* densified glassy SiO2, one HF molecule, bottleneck geometry for a single cell: centre to nearest atom of the empty glass 1.78 Å, ring composition 10 Si and 10 O, shortest guest–glass separation H···O 1.57 Å: r2SCAN on r2SCAN+rVV10 geometries (remark: not checked against measurements; the glass is a bond-switching model) gas permeation barrier, taken as the maximum insertion energy along the easiest path through the glass with respect to the free gas 0.72 eV, Ea for diffusion (highest transition state on the easiest route through the glass vs. the most stable site) 1.03 eV
* decomposition of surface-bound Al(CH3)Br to surface-bound Al(CH3) and bromine adatom on W(110): harmonic transition-state theory on RPBE//rev-vdW-DF2 (remark: a bond is so stretched that an adsorbate may be little more than its pieces) 200 °C forward rate constant, log10(k/s⁻¹) 12.4, 300 °C forward rate constant, log10(k/s⁻¹) 12.4, 400 °C forward rate constant, log10(k/s⁻¹) 12.4
* gas-phase dissociative ionization e⁻ + Cu(vtms) → Cu + SiMe3(vinyl)⁺ + 2 e⁻, vtms: vinyltrimethylsilane: B2GP-PLYP-D3(BJ)//ωB97X-D3(BJ) (remark: not checked against measurements) Eth (thermochemical, 0 K) 9.56 eV
* the gas-phase dissociation PH(OMe)⁺ → P(OMe)⁺ + H: ωB97M-V//ωB97X-D3(BJ) (remark: not checked against measurements) E_diss at 0 K 3.18 eV
* fluorite-type cobalt disilicide in Fm-3m, Ga-for-Co substitution (Ga_Co): r2SCAN (remark: not checked against measurements) relaxation volume 9.5 Å^3, slope of the defect formation energy versus biaxial strain in the (001) plane (tensile positive) -93 meV/%, slope of defect formation energy vs. axial tensile strain, uniaxial stress in the [100] direction -29 meV/%
* amorphous In-Ga-Zn-O (In:Ga:Zn = 4:2:3), O atom (bonded to 1 In and 2 Ga; 3.49 Å from the defect) at an O vacancy holding two H (charge +2; as one H on metal and a hydroxyl; the missing O was bonded to 2 In and 2 Ga; nearest metals Ga at 1.8 Å, Ga at 2.2 Å, In at 2.4 Å, In at 2.5 Å and Zn at 3.5 Å): r2SCAN (remark: such values missed their lab check; a learned potential made the glass) electric quadrupole coupling constant C_Q of the O-17 nucleus 5.67 MHz, η (EFG) 0.27
* ZB indium monophosphide, Co-for-In substitution (Co_In), q = -1, S = 3/2, without phonon–carrier scattering, n_def = 1×10²⁰ cm⁻³: r2SCAN + T-matrix and Boltzmann transport (remark: this method missed its lab check on dopants that give free carriers; the defect's scattering is probably a little low; leaves out scattering by the defect's spin or reorientation) lattice thermal conductivity κL at 300 K for a boundary mean free path of 20 nm 3.93 W/mK, lattice thermal conductivity κL at 300 K for a boundary mean free path of 100 nm 9.25 W/mK, lattice thermal conductivity κL at 300 K for a boundary mean free path of 1000 nm 20.9 W/mK
* MoSi2 (moly disilicide) in I4/mmm, unsupported nanowire of diameter 0.95 nm with its axis along [110], made, 24-atom Mo8Si16 repeat unit: r2SCAN (remark: partly reconstructed from the ideal cut; magnetic here, unlike the bulk, perhaps spuriously; functionals differ widely on its moments; another spin state competes) maximum magnetic moment per atomic site 0.12 μ_B, minimum atomic magnetic moment m_min (negative when opposite to the largest moment) 0.00 μ_B, sum of local magnetic moments per 24-atom cell 0.66 μ_B
* I-precovered Ru(0001) (5.9 I per nm²) with adsorbed CH4, in-plane cell area 1.02 nm²: optB88-vdW//rev-vdW-DF2 (remark: the same calculation in rev-vdW-DF2 missed its lab check on clean surfaces) E_ads (negative if bound) -0.29 eV, ΔΔE_ads vs. clean surface (positive = weaker binding) -0.13 eV
* a-As2Se3, reaction As-Se + H2O → As-OH + H-Se of one molecule with one As-Se bond, for one 2.52 Å As–Se bond chosen for its low-energy transition state, attacked As coordinated by 3 Se, leaving Se by 2 As, As–Se–As angle 87°: PBE0-D3(BJ) on r2SCAN+rVV10 geometries (remark: barely checked against measurements; a learned potential made the glass; probably about 0.2 eV too low, to judge by coupled cluster on molecules; includes a lasting rearrangement of the glass) reaction barrier measured from the free molecule and the empty glass 0.54 eV
* surface reaction OCHNCHC(O)O_ads → CHNCHO_ads + CO2_ads over Cu(111): RPBE//rev-vdW-DF2 activation energy from the adsorbed reactant 0.66 eV
* InGaZnO4 (R3m) with F on 1.56% of the O sites (7.7×10²⁰ cm⁻³), crystal with Ga and Zn in separate layers, periodic array of neutral dopants, site beside 1 Ga and 3 Zn, at the undoped r2SCAN lattice, site symmetry 3m, no spin-orbit coupling: r2SCAN (remark: not checked against measurements; another form is close in energy, and other methods may prefer it) VBM energy of the doped crystal relative to the pristine VBM, after alignment at the host cores -0.053 eV, band-unfolding weight of the VBM state 90 %, fraction of the valence band edge state on fluorine 0.2 %, doping-induced conduction band edge shift (aligned at the host cores) -0.048 eV, spectral weight PKm(k) of the conduction band edge state 99 %, fraction of the conduction band edge state on fluorine 0.2 %
* the gas-phase dissociative electron attachment e⁻ + GeMe(NMe2) → Ge(NMe2) + CH3⁻: ωB97M-V//ωB97X-D3(BJ) (remark: not checked against measurements) Eth (thermochemical, 0 K) 2.67 eV
* alpha-aluminium trifluoride, Cu interstitial (Cu_i): HSE06 (remark: a lower state may be missing; less sure for a partly filled d or f shell; a charge may not be stable; the host's gap may be too narrow; this method missed its lab check) ε(0/+) − Ev 9.05 eV, Ec − ε(0/+) 1.49 eV, ε(-/0) − Ev 9.28 eV, Ec − ε(-/0) 1.25 eV
* neon–gallium neutral-atom pair in isolation, lowest-energy state found, with respect to the isolated atoms: scalar-relativistic MP2 (remark: not checked against measurements) energy relative to the separated atoms at R = 0.45 Å 843.2 eV, energy relative to the separated atoms at R = 0.5 Å 619.2 eV, energy relative to the separated atoms at R = 0.6 Å 355.6 eV, energy relative to the separated atoms at R = 0.8 Å 134.8 eV, energy relative to the separated atoms at R = 0.9 Å 81.12 eV, energy relative to the separated atoms at R = 1 Å 48.84 eV
* amorphous In-Ga-Zn-O (In:Ga:Zn = 1:3:2), O atom (neighbours Ga at 1.82 Å (which has 4 O), Ga at 1.83 Å (4 O), Zn at 2.06 Å (4 O); 3.9 Å from the defect) at an O vacancy (charge 0; the missing O was bonded to 1 In, 1 Ga and 1 Zn; nearest metals Zn at 1.7 Å, In at 2.0 Å, Ga at 2.6 Å, Zn at 3.2 Å and Ga at 3.6 Å), broadening = 1 eV, energy calibrated to expt. ZnO peak: r2SCAN with a full core hole (remark: such values missed their lab check; a learned potential made the glass) photon energy at which the O K-edge absorption cross section first reaches 0.25 Mb 532.64 eV, intensity-weighted mean energy of the O K-edge absorption (528–548 eV) 538.67 eV, energy position of peak 1 of 3 in the O K-edge X-ray absorption near-edge structure 534.6 eV, O K-edge NEXAFS peak energy (2nd peak out of 3) 537.0 eV, O K-edge absorption peak energy (3rd of 3 peaks) 541.0 eV
* gaseous BHEt, name: ethylhydridoboron: r2SCAN-D4//ωB97X-D3(BJ) IE_ad 6.99 eV
* amorphous In-Ga-Zn-O (In:Ga:Zn = 2:1:1), In atom (bonded to 6 O; 3.87 Å from the defect) at an O vacancy holding one H (charge -1; as H on metal; the missing O was bonded to 1 In, 1 Ga and 1 Zn; nearest metals Zn at 1.9 Å, In at 2.2 Å, Ga at 2.4 Å, Ga at 3.0 Å and Ga at 3.4 Å): HSE06 on r2SCAN geometries (remark: such values missed their lab check, which had only other elements; a learned potential made the glass; metals trap two of the electrons, and in HSE06 such forms are almost never as stable as charge +1; includes a lasting rearrangement of the glass) indium-115 quadrupolar coupling C_Q 114 MHz
* 4H-SiC in P63mc, S on Si's site, in its lowest form at each charge: DD-r2SCAN (remark: the same atoms are lower as another defect; not checked against measurements) relaxation volume in charge state +1 with the Fermi level at the valence band maximum 1.8 Å^3, relaxation volume (charge state +1, electron reservoir at the CBM) 2.3 Å^3, ∂E^f/∂ε_biax, (001) plane, tensile ε > 0, q = +1, EF = VBM -132 meV/%, strain derivative of the defect formation energy for uniaxial stress along [100] (tensile strain positive), charge state +1, EF at the VBM, minimum over defect orientations -87 meV/%, strain coefficient of the formation energy (tension positive) for uniaxial loading along [100] with free lateral relaxation, most positive over orientations, charge +1, Fermi level at EV 16 meV/%
* hydrogenated amorphous SiC with 42 atomic percent hydrogen (simulated as Si40C44H60), reaction Si-Si + HF → Si-F + H-Si of one molecule with one Si-Si bond, one representative reaction site, Si(a)–Si(b) = 2.4 Å, attacked Si(a) bonded to 1 H, 1 C, 2 Si, leaving Si(b) bonded to 3 C, 1 Si, ∠Si(a)–Si(b)–X = 89°, 111°, 119°: PBE0-D3(BJ) on r2SCAN+rVV10 geometries (remark: not checked against measurements; the glass is a bond-switching model) relative energy ΔE of the reactant complex (free gas + empty glass = 0) -0.38 eV
* amorphous In-Ga-Zn-O (In:Ga:Zn = 3:1:1), O atom (bonded to 3 In and 1 Zn; 3.14 Å from the defect) at an O vacancy (charge 0; the missing O was bonded to 2 In and 2 Zn; nearest metals In at 1.8 Å, Zn at 2.0 Å, Zn at 2.1 Å, In at 2.4 Å and Zn at 3.2 Å): HSE06 on r2SCAN geometries (remark: such values missed their lab check; a learned potential made the glass) electric quadrupole coupling constant C_Q of the O-17 nucleus 3.22 MHz
* L12 Al3Sc(111) / 4 atomic planes of bcc Ta(110) / L12 Al3Sc(111) junction, written from the bottom layer up, lattice-matched with 4:15:4 surface cells, strains up to 4%, close-packed rows misoriented by 22° at the lower interface and 22° at the upper, upper lead in the same crystal orientation as the lower: r2SCAN (remark: this method missed its lab check; an idealized interface) work of adhesion per unit area between tantalum and the upper Al3Sc crystal 3.13 J/m2
* oxidation of the In–P bond in In(OH)2(H2O)-PH2 (a cluster model of InP) by aqueous H2O2 in the presence of H3O⁺, 3 more explicit waters, c(etchant) = 1 mol/L, etchant preassembled, oxidation in multiple steps: ωB97M-V/C-PCM//B3LYP-D4 (remark: this method missed its lab check; probably too high, as this functional overestimates saddles with a long O-O bond; the metal has fewer neighbors than in many solids, so may react far more easily than its film; the metal may hold too few waters; ωB97M-V's barriers on metals are below measured ones) effective activation Gibbs energy at 25 °C (maximum rise above the lowest preceding minimum, reactants and off-path minima included) 123.5 kJ/mol, log10 of the per-bond transition state theory rate in s⁻¹ at 25 °C with 1 M preformed etchant complex -8.8
* NiAs-type IrSn in P63/mmc: LAK (remark: not checked against measurements) SF, summed over both spins 27.4 Å⁻², average Fermi velocity 9.66 ×10⁵ m/s, N(EF) 0.360 states/(eV atom)